First-principles data

Compound  Space group  System  Method  Result
tetragonal VCoNiSi₆  I4mm  (100)-oriented surface, 7.2 Å slab  r2SCAN  electronic DOS in a window of about ±0.2 eV centered on the Fermi energy 0.430 states/eV per atom
trigonal GeSi₂C₂Sn  P3m1  (112̄0)-oriented surface, 3.5 Å slab  r2SCAN  ionization energy 5.22 eV
V₃ReS₈  -  freestanding sheet  rev-vdW-DF2  E_form -0.96 eV atom⁻¹
tetragonal Li₂SrGeS₄  I4̄2m  Ga_Ge defect, doped at 1 in 4, biaxially strained by +0.8% in the (001) plane  PET-MAD-S 1.6 (machine-learned potential)  ΔE_sub 0.12 eV